r2SCAN+rVV10 on rev-vdW-DF2 geometries predicts that an ordered monolayer of the thiol C8H18S (R-SH → RS* + ½ H2, R = octyl) on bare Al(111) substrate (4.84 molecules per nm², 1 per cell) (remark: not checked against measurements) has a work function of the surface without the monolayer of 4.21 eV.